1. hydroxylated monoclinic HfO2(-111), with 2.3 terminal OH and 2.3 bridging OH per nm², band of the Hf-O stretch of OH bonded to Hf (one mode per cell) at the reacting site before the step O-H* + MoO2Cl2 → O-MoO2Cl* + HCl, 1.3 nm² cell: r²SCAN+rVV10 (remark: such values missed their lab check in r2SCAN+rVV10; less sure, as it couples to atoms that were held) harmonic wavenumber 540 cm-1